DFT results

Crystal & Space group & System & Method & Remark & Result & experiment \\
\hline
hexagonal LaCuIn & P-62m & (10-10) face, 12.9 Å thick film & DFT-PBEsol & - & γ_surf 1.18 J/m^2 & - \\
cubic Rb2NaRuF6 & Fm-3m & (110) face, 6.0 Å thick film & r2SCAN+D3(BJ) & - & valence band maximum below the vacuum level 4.24 eV & - \\
CdZn4SeTe4 & Imm2 & (100) surface, 8.6 Å film & Stillinger-Weber (force field) & - & γ_surf 0.73 J/m^2 & - \\
rhombohedral MnFe2Ni2 & R-3m & (0001) face, 12.0 Å thick film & hybrid DFT (HSE06) & doubtful: the cells may be in different spin or electronic states, so their differences needn't come from the stated change & work function φ 4.54 eV & - \\
monoclinic indium digermanate & - & Cu substitutional on In (CuIn), 1/6 substitution & CAM-B3LYP & - & theoretical largest gap near E_F 5.619 eV; theoretical E_LUMO − E_HOMO 5.619 eV; total spin moment per cell 2 μB; largest on-site spin moment 1.162 μB & undoped In2Ge2O7 (C2/m): band gap 4.43 eV \\
tetragonal La5CSe4 & I4 & S substitutional on Se (SSe), 1/12 substitution & DFT-PBEsol & - & energy of substitution -0.41 eV & - \\
Pd2AgSb & - & film with its surfaces parallel to the (110) planes, approximately 9 Å thick, indexed in the ordered unit cell, with Au on the outermost Ag sites & DFT-PBEsol & - & ⟨d_NN⟩ 2.742 angstrom; thickness t measured between outermost atomic centres 7.085 angstrom; distance from a substituted site to the nearest host atom in the film 2.801 angstrom & - \\
hexagonal HfCuZn & P-6m2 & (11-20) face, 8.6 Å thick film & DFT (r2SCAN) & - & work function φ 4.50 eV & - \\
monoclinic Ba2AgIn2 & C2/m & (010) face, 7.8 Å thick film & DFT (r2SCAN) & - & work function φ 2.42 eV & - \\
monoclinic SnSi5Ge6 & P2 & Sb substitutional on Ge (SbGe) (next to 3 Si and 1 Sn), 1/12 substitution & hybrid DFT (HSE06) & doubtful: it includes the strain energy of another functional's geometry & energy of substitution 1.16 eV & - \\
tetragonal ScV2 & I4/mmm & (110) face, 4.5 Å thick film & DFT (r2SCAN) & - & mean density of states in a window of roughly ±0.2 eV centred on E_F 1.632 states/eV per atom & - \\
AgSeO3 & - & neutral O vacancy (3-fold site) in a sheet, 20-atom cell, from the pure elements & hybrid DFT (HSE06) & doubtful: it includes the strain energy of another functional's geometry & formation energy E_f -1.52 eV & - \\
rhombohedral Hf3Zr2C4N & R-3m & neutral Hf vacancy (VHf) (site 1 of 2), 30-site supercell, all Δμ = 0 relative to the elemental phases & PET-MAD-S 1.6 (machine-learned potential) & doubtful: the cell's symmetry or starting geometry may have kept it from a lower structure & formation energy E_f 8.60 eV & - \\
rhombohedral Li4SrAs2 & R-3m & S substitutional on As (SAs), 1/14 substitution & DFT-PBEsol & doubtful & total spin moment per cell 0.248 μB; largest on-site spin moment 0.006 μB & - \\
Pd3Au12In & P4/mmm & - & DFT (r2SCAN) & - & mean density of states in a window of roughly ±0.4 eV centred on E_F 0.285 states/eV per atom & - \\
WPtAu & P4/nmm & (100) surface, 6.9 Å film & HSEsol & - & theoretical band gap 0.00 eV & - \\
trigonal Sr2PtIn6 & P-3m1 & (10-10) face, 17.1 Å thick film & hybrid DFT (HSE06) & doubtful: it includes the strain energy of another functional's geometry & γ_surf 0.52 J/m^2 & - \\
tetragonal PdNi2Si2 & P4/mbm & - & mBEEF & - & mean density of states in a window of roughly ±0.4 eV centred on E_F 0.161 states/eV per atom & - \\
La2Pt3NiSi4 & C222 & As substituting for Si (site 2 of 3), 1 in 12 & DFT (r2SCAN) & - & energy of substitution 0.51 eV & - \\
La2Pt4GeSi3 & P-4m2 & neutral Pt vacancy (site 2 of 3), 30-atom cell, from the pure elements & PET-OMAD-S (machine-learned potential) & - & formation energy E_f 2.10 eV & - \\
AuGaS2 & Cc & (010) surface, 4.2 Å film & DFT-PBEsol & - & electron affinity (EA) 3.98 eV & - \\
rhombohedral Zn5Se3Te2 & R3m & - & hybrid DFT (HSE06) & - & formation energy from the elements -0.74 eV/atom & - \\
BeHgS₂ & I4̄2d, no. 122 & substitutional Ag on the Be site, 1 out of 8 & DFT (r2SCAN) & - & cell length a 5.493 angstrom; lattice parameter c 10.55 angstrom; mean dopant–neighbour distance over the 4 closest atoms 2.447 angstrom; ΔV/V (per-atom volumes) 3.230 % & - \\
monoclinic CaMgF4 & C2/c & neutral Ca vacancy (VCa), calculated in a cell of 24 atoms & DFT-PBEsol & - & total spin moment per cell 2 μB; largest on-site spin moment 0.472 μB & - \\